Compound	Theory	VBM of the film relative to the substrate [eV]	CBM of the film relative to the substrate [eV]
rhombohedral MoS2 (0001)/CdAs2 (100) interface	r2SCAN+rVV10 with HSE06 band edges	-0.878	-0.376